Computed values

- Al9Fe2Ba (space group P6/mmm), substitutional Au impurity at the Fe site (Au_Fe), with 16.7% gold: r2SCAN meta-GGA a-axis lattice constant 7.977 Å, c-axis length 3.983 Å, average bond length at the dopant site (9 nearest neighbors) 2.608 Å, volume change per atom 2.065 %
- rutile HfO2 (space group P42/mnm): DFT (PBEsol) a-axis lattice constant 4.825 Å, c-axis length 3.213 Å, mass density 9.345 g/cc, mean distance to the closest neighbouring atom 2.083 Å, shortest interatomic distance 2.083 Å; vs experimental value: HfO2 (phase not stated): density 10.108 g/cm³ (X-ray diffraction)
- InGaAs2 (space group P1): DFT (PBEsol) a-axis lattice constant 4.154 Å, lattice parameter b 7.225 Å, c-axis length 11.02 Å
- W4TiHf (space group F-43m), substitutional Nb impurity at the W site (Nb_W), with 25% niobium: r2SCAN meta-GGA a-axis lattice constant 7.566 Å, average bond length at the dopant site (6 nearest neighbors) 2.686 Å, volume change per atom 1.853 %
- InAlO3 (space group R3c): DFT (PBE) a-axis lattice constant 5.199 Å, c-axis length 13.54 Å, mass density 5.966 g/cc, mean distance to the closest neighbouring atom 1.954 Å, shortest interatomic distance 1.911 Å
- BiVLi2O6 (space group R3): DFT (PBEsol) a-axis lattice constant 5.206 Å, c-axis length 14.05 Å, mass density 5.584 g/cc, mean distance to the closest neighbouring atom 1.919 Å, mean separation ⟨d⟩ between lithium and its 3 closest neighbors 2.039 Å
- ZrHfCN (space group P3m1): DFT (PBEsol) a-axis lattice constant 3.187 Å, c-axis length 5.483 Å, mass density 10.19 g/cc, mean distance to the closest neighbouring atom 2.283 Å, shortest interatomic distance 2.278 Å
- Pb2K2Si2O7 (space group P-3), substitutional P impurity at the O site (P_O) (2-fold site), 1 out of 14: DFT (PBE) a-axis lattice constant 5.745 Å, c-axis length 8.350 Å, average bond length at the dopant site (2 nearest neighbors) 2.348 Å, volume change per atom 5.768 %
- In3P2As (space group Imm2), substitutional Si impurity at the As site (Si_As), with 20% silicon: r2SCAN meta-GGA a-axis lattice constant 4.208 Å, lattice parameter b 12.67 Å, c-axis length 5.985 Å, average bond length at the dopant site (4 nearest neighbors) 2.566 Å, volume change per atom -0.183 %
- FeAl (iron monoaluminide), (110) surface slab, with a thickness of about 8 Å: DFT (PBEsol) a-axis lattice constant 2.845 Å, lattice parameter b 4.024 Å, mean distance to the closest neighbouring atom 2.475 Å, thickness t measured between outermost atomic centres 6.533 Å
- HfC (space group I4/mmm), under -0.8% of biaxial strain in the (001) plane: DFT (PBE) a-axis lattice constant 3.260 Å, c-axis length 4.671 Å
- Hf2Ti3C2N3 (space group R3m), substitutional Zr impurity at the Hf site (Zr_Hf) (site 1 of 2), 1 out of 8: DFT (PBEsol) a-axis lattice constant 3.102 Å, c-axis length 37.74 Å, average bond length at the dopant site (6 nearest neighbors) 2.259 Å, volume change per atom 0.188 %
- Ga4Ru3 (space group P-1), substitutional Hg impurity at the Ga site (Hg_Ga) (6-fold site), (100)-oriented, in-plane biaxial strain of -0.5%, 1 of 20 sites doped: DFT (PBEsol) a-axis lattice constant 4.047 Å, lattice parameter b 5.072 Å, c-axis length 6.207 Å, average bond length at the dopant site (6 nearest neighbors) 2.792 Å, volume change per atom 0.412 %
- Zn5SeTe4 (space group R3m): r2SCAN meta-GGA a-axis lattice constant 4.263 Å, c-axis length 52.14 Å, mass density 5.561 g/cc, mean distance to the closest neighbouring atom 2.585 Å, shortest interatomic distance 2.456 Å
- KLiTe (space group P4/nmm), Cd substituting for Li, under +1.5% of biaxial strain in the (001) plane, 1 in 8: DFT (PBEsol) a-axis lattice constant 4.849 Å, c-axis length 7.695 Å, average bond length at the dopant site (4 nearest neighbors) 3.005 Å, volume change per atom 1.909 %
- pyrochlore calcium pyroniobate, substitutional Ta impurity at the Nb site (Ta_Nb), 1 out of 8: DFT (PBEsol) a-axis lattice constant 10.41 Å, average bond length at the dopant site (6 nearest neighbors) 1.973 Å, volume change per atom 0.063 %
- NbZr2CN2 (space group Imm2), substitutional Cl impurity at the N site (Cl_N) (site 2 of 2), 1 out of 10: r2SCAN meta-GGA a-axis lattice constant 3.277 Å, lattice parameter b 4.618 Å, c-axis length 9.769 Å, average bond length at the dopant site (6 nearest neighbors) 2.550 Å, volume change per atom 3.478 %
- TaTiSi2 (space group Immm), substitutional Ge impurity at the Si site (Ge_Si), 1 out of 16: DFT (PBE) a-axis lattice constant 3.579 Å, lattice parameter b 4.556 Å, c-axis length 7.536 Å, average bond length at the dopant site (12 nearest neighbors) 2.860 Å, volume change per atom 0.583 %
- NbTaC2 (space group R-3m), substitutional Mn impurity at the Ta site (Mn_Ta), 1 out of 7: r2SCAN meta-GGA a-axis lattice constant 3.155 Å, c-axis length 15.48 Å, average bond length at the dopant site (6 nearest neighbors) 2.208 Å, volume change per atom -0.554 %
- Sn2Ge3Si3 (space group R3m), substitutional Ga impurity at the Ge site (Ga_Ge) (next to 1 Si and 3 Sn), with 16.7% gallium: DFT (PBEsol) a-axis lattice constant 4.066 Å, c-axis length 40.85 Å, average bond length at the dopant site (4 nearest neighbors) 2.585 Å, volume change per atom -0.281 %
- SiGe (space group I-4m2), As substituting for Ge (next to 2 Ge and 2 Si), 6.67% As: r2SCAN meta-GGA a-axis lattice constant 3.921 Å, c-axis length 16.66 Å, average bond length at the dopant site (4 nearest neighbors) 2.460 Å, volume change per atom -0.082 %
- In4SeS3 (space group Pm): DFT (PBEsol) a-axis lattice constant 4.435 Å, lattice parameter b 3.990 Å, c-axis length 10.76 Å
- C14 Laves phase Fe2Ta, substitutional Sn impurity at the Ta site (Sn_Ta), 1 out of 12: DFT (PBE) a-axis lattice constant 4.801 Å, c-axis length 7.853 Å, average bond length at the dopant site (16 nearest neighbors) 2.868 Å, volume change per atom 0.753 %
- SnSi2O6 (space group C222): DFT (PBEsol) a-axis lattice constant 5.213 Å, lattice parameter b 9.537 Å, c-axis length 5.867 Å, mass density 3.084 g/cc, mean distance to the closest neighbouring atom 1.652 Å, mean separation ⟨d⟩ between silicon and its 4 closest neighbors 1.618 Å
- BaZrO3 (space group Cmmm), N substituting for O (site 2 of 2), under +0.8% of biaxial strain in the (110) plane, 4.17% N: DFT (PBE) a-axis lattice constant 5.953 Å, lattice parameter b 6.027 Å, c-axis length 4.262 Å, average bond length at the dopant site (2 nearest neighbors) 2.165 Å, volume change per atom 0.097 %
- TaTiGe2Si2 (space group C2), substitutional Nb impurity at the Ta site (Nb_Ta), 1 out of 6: DFT (PBEsol) a-axis lattice constant 4.869 Å, lattice parameter b 8.419 Å, c-axis length 4.980 Å, average bond length at the dopant site (14 nearest neighbors) 2.882 Å, volume change per atom 0.049 %
- CdMnO2 (space group R-3m): DFT (PBE) (remark: not the ground state) a-axis lattice constant 3.264 Å, c-axis length 16.11 Å
- HgZnSSe (space group P3m1), N substituting for Se, 1 in 9: DFT (PBEsol) a-axis lattice constant 3.998 Å, c-axis length 6.647 Å, average bond length at the dopant site (4 nearest neighbors) 2.018 Å, volume change per atom -3.752 %
- PtTe (space group R-3m), substitutional Ga impurity at the Pt site (Ga_Pt), 1 out of 14: PBE+D3(BJ) a-axis lattice constant 3.979 Å, c-axis length 19.57 Å, average bond length at the dopant site (6 nearest neighbors) 2.706 Å, volume change per atom 0.157 %
- NbTaN (space group P4/nmm): DFT (PBEsol) a-axis lattice constant 3.120 Å, c-axis length 7.917 Å, mass density 12.41 g/cc, mean distance to the closest neighbouring atom 2.199 Å, shortest interatomic distance 2.194 Å
- β-Si3N4 (space group P63/m), S substituting for N (site 2 of 2), 1 in 16: DFT (PBEsol) a-axis lattice constant 7.748 Å, c-axis length 2.949 Å, average bond length at the dopant site (3 nearest neighbors) 2.151 Å, volume change per atom 4.562 %
- SrHBr (strontium hydride bromide) (space group P4/nmm): r2SCAN meta-GGA a-axis lattice constant 4.225 Å, c-axis length 7.327 Å; vs experimental value: a = 4.246, c = 7.276 Å (PbFCl type)